{"formula": "transition state of the gas-phase ligand exchange Cu(acac)2 + SiH2Cl2 → Cu(acac)Cl + SiH2ClOC(CH3)(CHC(CH3)(O))", "case": "doublet path; acac: acetylacetonate", "xc": "ωB97X-D3(BJ)", "magnitude of ν_imag [1/cm]": 53, "internuclear distance R(O–Si) of the additional bond between the two reactant fragments [Å]": 1.99, "O-Si Mayer bond order (extra bond between the reactants)": 0.46, "Hirshfeld fragment charge (first reactant) [e]": 0.43, "fragment spin population of reactant 1": 0.95}
{"formula": "Al(C2H5)3 + Si2H6 → Al(C2H5)2(SiH3) + SiH3CH2CH3 silylation transition state in the gas phase", "case": "on the singlet potential energy surface", "xc": "ωB97X-D3(BJ)", "magnitude of ν_imag [1/cm]": 307, "internuclear distance R(Al–Si) of the additional bond between the two reactant fragments [Å]": 2.57, "Al-Si Mayer bond order (extra bond between the reactants)": 0.35, "Hirshfeld fragment charge (first reactant) [e]": 0.02}
{"formula": "saddle point for the gas-phase RuOF4 + CH3OH → Ru(CH3O)(OH)F4 addition", "case": "triplet channel", "xc": "ωB97X-D3(BJ)", "remark": "spin-contaminated", "magnitude of ν_imag [1/cm]": 1202, "Hirshfeld fragment charge (first reactant) [e]": -0.09, "fragment spin population of reactant 1": 1.93}
{"formula": "saddle point for the gas-phase MoO2I2 + HCl → MoO(OH)ClI2 addition", "case": "on the singlet potential energy surface", "xc": "ωB97X-D3(BJ)", "magnitude of ν_imag [1/cm]": 988, "Hirshfeld fragment charge (first reactant) [e]": 0.17}
{"formula": "the transition state of the gas-phase reaction MoCp2 + Si(NH2)4 → MoH(NHSi(NH2)3)Cp2", "case": "singlet path; second reactant: a molecular model of an amino group; surface modeled: silicon nitride", "xc": "ωB97X-D3(BJ)", "magnitude of ν_imag [1/cm]": 1315, "Hirshfeld fragment charge (first reactant) [e]": 0.17}
{"formula": "transition state of the gas-phase ligand exchange Mo(CH2CHCH2)Cp(CO)2 + Si2H6 → MoHCp(CO)2 + CH2CHCH2SiH2SiH3", "case": "on the singlet potential energy surface", "xc": "ωB97X-D3(BJ)", "magnitude of ν_imag [1/cm]": 294, "internuclear distance R(Mo–Si) of the additional bond between the two reactant fragments [Å]": 2.89, "Mo-Si Mayer bond order (extra bond between the reactants)": 0.36, "Hirshfeld fragment charge (first reactant) [e]": 0.23}
{"formula": "transition state of the gas-phase reaction Zr(N(CH3)2)4 + HOSiH2OSiH2OH → Zr(OSiH2OSiH2OH)(N(CH3)2)3 + HN(CH3)2", "case": "singlet path; path: proton relay through the neighboring OH; second reactant: a molecular model of a pair of neighbouring silanols; surface modeled: silica", "xc": "ωB97X-D3(BJ)", "magnitude of ν_imag [1/cm]": 240, "Hirshfeld fragment charge (first reactant) [e]": 0.09}
{"formula": "the transition state of the gas-phase ligand exchange SiHCl3 + SiH3N(CH3)2 → SiHCl2N(CH3)2 + SiH3Cl", "case": "singlet path", "xc": "ωB97X-D3(BJ)", "magnitude of ν_imag [1/cm]": 228, "Hirshfeld fragment charge (first reactant) [e]": -0.14}
{"formula": "SiH(CH3)3 + Zn(C2H5)2 → Si(CH2CH3)(CH3)3 + ZnH(C2H5) ligand-exchange transition state in the gas phase", "case": "on the singlet potential energy surface", "xc": "ωB97X-D3(BJ)", "magnitude of ν_imag [1/cm]": 226, "internuclear distance R(Si–Zn) of the additional bond between the two reactant fragments [Å]": 2.53, "Si-Zn Mayer bond order (extra bond between the reactants)": 0.32, "Hirshfeld fragment charge (first reactant) [e]": -0.08}
{"formula": "transition state for conversion of Rh(CH2CHCH2)3 and HI into Rh(CH2CHCH2)2I and CH3CHCH2 by homogeneous vapor-phase protonolysis", "case": "on the singlet potential energy surface", "xc": "ωB97X-D3(BJ)", "magnitude of ν_imag [1/cm]": 1102, "internuclear distance R(Rh–H) of the additional bond between the two reactant fragments [Å]": 2.03, "Rh-H Mayer bond order (extra bond between the reactants)": 0.17, "Hirshfeld fragment charge (first reactant) [e]": 0.39}
{"formula": "saddle point of the gas-phase HN(CH3)2 + Si(OCH3)(OSiH3)3 → Si(OH)(OSiH3)3 + N(CH3)3 reaction", "case": "singlet path; second reactant: a molecular model of a methoxy group; surface modeled: silica", "xc": "ωB97X-D3(BJ)", "magnitude of ν_imag [1/cm]": 683, "Hirshfeld fragment charge (first reactant) [e]": 0.26}
{"formula": "saddle point of the gas-phase HfCl4 + Si(OSiH3)3 → HfCl3 + SiCl(OSiH3)3 reaction", "case": "doublet path; second reactant: a molecular model of an E′ centre, which is a threefold Si with an unpaired electron; surface modeled: silica", "xc": "ωB97X-D3(BJ)", "remark": "another of the model's groups binds in the highest saddle, which may lie too low", "magnitude of ν_imag [1/cm]": 73, "internuclear distance R(Hf–O) of the additional bond between the two reactant fragments [Å]": 2.35, "Hf-O Mayer bond order (extra bond between the reactants)": 0.26, "internuclear distance R(Hf–Si) of the additional bond between the two reactant fragments [Å]": 2.73, "Hf-Si Mayer bond order (extra bond between the reactants)": 0.49, "Hirshfeld fragment charge (first reactant) [e]": -0.12}